r2SCAN gives Ti$_{3}$Cu$_{2}$O (P4$_{1}$32, no. 213) a ρ of 6.32 g/cm^3, a decomposition energy (negative if stable) of 38 meV/atom, an E$_{coh}$ of 5.14 eV atom⁻¹ and a Fermi-level density of states of 0.67 per eV per atom.
PBEsol predicts that the (001) surface of Ni3Sb (Pmmn) (no spin) has an E$_{surf}$ of 1.28 J/m2.